Crystal	Space group	System	Theory	Remark	Result
Ta5Co	C2/m	-	EAM (force field)	-	volume 16.8 A^3/atom
vacancy-ordered double perovskite cesium tellurium bromide(111)	-	12.6 Å film	DFT-LDA	-	EA 4.05 eV
CaPt2AlSi	P4/nmm	-	HSE	doubtful: it includes the strain energy of another functional's geometry	formation energy -1.10 eV atom⁻¹
manganese ditelluride	P-3m1	Ga dopant on a Mn site, 1 in 9	r2SCAN+rVV10	-	lattice parameter a 3.926 Å; c 5.939 Å; avg. dopant–NN distance (6 neighbors) 2.785 Å; relative change in mean atomic volume 0.611 %
Zr2InN	P63/mmc	C substituting for N, 1 in 8	r²SCAN	-	energy of substitution 1.26 eV
CrAu5	Cmmm	neutral Cr on the Au site (site 2 of 3), 24-atom cell	GGA-PBEsol	-	mean radial shift ⟨Δr⟩ of the defect's first neighbours (negative if inward) -0.012 Å; maximum displacement of a host atom from its unrelaxed position 0.110 Å
Ca4Mg2Pd5AuAs8	Amm2	close pair	HSE	doubtful: it includes the strain energy of another functional's geometry	energy change ΔE on forming the pair from isolated defects -0.004 eV
BaAgBi(11-20)	P-6m2	4.9 Å film	r²SCAN	-	mean NN distance 2.965 Å; film thickness measured between the outermost atomic centers 2.576 Å; shortest interatomic distance d_min 2.757 Å